Calculated properties

| crystal | space group | method | result |
|---|---|---|---|
| rhombohedral PtV<sub>8</sub>Ta<sub>3</sub> | R3m, #160 | r2SCAN | V–V nearest-neighbor distance 2.45 Å; shortest Ta–V bond length 2.90 Å; shortest V–Pt bond length 2.90 Å |
| orthorhombic Hf<sub>2</sub>B<sub>3</sub> | Cmcm, #63 | r2SCAN | B–B nearest-neighbor distance 1.82 Å; shortest Hf–B bond length 2.50 Å |
| monoclinic Au<sub>4</sub>Rb<sub>7</sub>Br | Cm, #8 | r2SCAN | shortest Rb–Au bond length 3.35 Å; shortest Rb–Br bond length 3.43 Å |
| orthorhombic ZrHfP<sub>2</sub>S<sub>2</sub> | Imm2, #44 | r2SCAN | P–P nearest-neighbor distance 2.23 Å; shortest Hf–S bond length 2.58 Å; shortest Zr–S bond length 2.61 Å |